We ran B3LYP on InSbF6 in C2/m (remark: doubtful: the cell may not be fully relaxed) and found that its computed smallest direct gap is 5.226 eV.
When C9H11NO3 in P1 is calculated with HSE06+D3(BJ), the computed smallest direct gap is 4.743 eV.
When unstrained AgAlSe2 (chalcopyrite, I-42d) is measured, the band gap is 2.55 eV. When AgAlSe2 in P-4m2, #115 (biaxially strained by -3% in the (001) plane) is calculated with HSEsol, the computed smallest direct gap is 1.805 eV and the median energy of the optical transitions is 6.434 eV.
We ran HSE06 on CdPbSe3Zn in P3m1, #156 and found that its computed smallest direct gap is 2.074 eV.